DFT results

Formula, Symmetry, System, Theory, Remark, V/N [Å^3/atom]
WMo2S6, Cm, -0.75% uniaxial strain along [010], GFN1-xTB (tight binding), doubtful: it relaxed to a cell whose proportions differ from the given one's by over 8%, 17.2